Calculated properties

Within HSE06, a Cr dopant on a Ga site (Cr$_{\mathrm{Ga}}$) in wurtzite gallium nitride (charge -1, spin 2, about C3v symmetry, nucleus: Ga with 4 N at 1.91 to 1.96 Å, 3.19 Å from the atom with the most spin, mean of 3 alike) (remark: the isotropic part lacks core polarization) is found to have a principal ⁶⁹Ga hyperfine value (smallest in size) of 6.38 MHz, a principal ⁶⁹Ga hyperfine value (middle in size) of 6.55 MHz and a principal ⁶⁹Ga hyperfine value (largest in size) of 8.34 MHz.